reconstructed C54 TiSi2(001) slab with 11.5 N per nm² adsorbed, 1.57 nm² cell; r2SCAN+rVV10 (remark: a rebuilt layer, which a real surface needn't reach; from a provisional projection); mean ICOHP of the intact back bonds to Si, Ti before the modification (surface Si bonded to 1 N of the added atoms): -2.21 eV; mean ICOHP of the intact back bonds to Si, Ti after the modification (surface Si bonded to 1 N of the added atoms): -1.85 eV